DFT results

Ba2LaPd4Sn3 (C222), Sr substituting for Ba, 1 in 6 by PBEsol -> ΔE_sub 0.03 eV
Mg2Cd2S3Te (R3m), As substituting for Te, 1 in 4 by r2SCAN -> ΔE_sub 1.60 eV